Simulation summary

Compound; Space group; Functional; Formation energy referenced to the Amm2 phases of Sr₂Ag₂AsPO₈ and Sr₂Au₂AsPO₈ [meV/atom]
Sr₂AgAuAsPO₈; #38; PBEsol+D3(BJ); 4.631